DFT results

compound, space group, functional, result
cubic Cd3 Mg1 S4, #215, "an optimally tuned hybrid (PBE-based, with a spin-orbit correction)", "computed excess of the least direct gap over the band gap, by the optimally tuned hybrid 0.00 eV"
ZnInAsTe, Pmn21, DD-r2SCANH with spin-orbit coupling, excess of the least direct gap over the band gap by DD-r2SCANH 0.00 eV
Fe2Pt3Al, Cmmm, r2SCAN meta-GGA, volume 14.1 Å³/atom
orthorhombic Se4 Sn2 Zr1, #55, r2SCAN+rVV10, net magnetic moment 0.00 μB/atom